1. TiN(100) (clean surface), reaction [C4H12NSi]* + Mo(NMe2)4 → NMe2* + [C4H12NSi]Mo(NMe2)3* (Mo(NMe2)4 = tetrakis(dimethylamido)molybdenum) at a full inhibitor layer of bis(dimethylamino)dimethylsilane (bound by SiMe2(NMe2)2 → SiC4H12N* + C2H6N*; 1.1 per nm²), 1.78 nm² surface unit cell: r²SCAN+rVV10 (remark: not checked against measurements; a higher saddle may lie on the way; from a constrained structure, not a true saddle) transition-state energy (relative to the separated reactants) 3.34 eV
2. bare W(110), reaction Hf(NMe2)4 → Hf(NMe2)3* + NMe2* (Hf(NMe2)4 = tetrakis(dimethylamido)hafnium) at a full inhibitor layer of ethanol (bound by EtOH → C2H5O* + ½ H2; 6.7 per nm²), less one molecule per cell,, 1.48 nm² cell: optB88-vdW//r²SCAN+rVV10 (remark: not checked against measurements; from a constrained structure, not a true saddle; the reference layer relaxed to a lower form) transition-state energy (relative to the separated reactants) 2.26 eV, shift of the transition-state energy by the inhibitor (inhibited less uninhibited surface, each at its best site) 5.22 eV